First-principles data

## Hf3SSe5 in Cm
r2SCAN+D3(BJ) results
atomic volume: 24.8 Å3/atom